Simulation summary

ωB97M-V/SMD//B3LYP-D4 with no outer waters predicts that aqueous [Ba(C2H3O2)(OH)(H2O)4] (roughly capped trigonal prismatic, singlet, ligand bound by 2 carboxyl O; ligand, in any protonation state: acetate) has a Ba–ligand Wiberg bond order (carboxyl O donor) of 0.05, a Wiberg index W_Ba–OH of 0.04, a lowest Wiberg index between barium and an aqua ligand of 0.03 and a largest Ba–water Wiberg bond order of 0.04.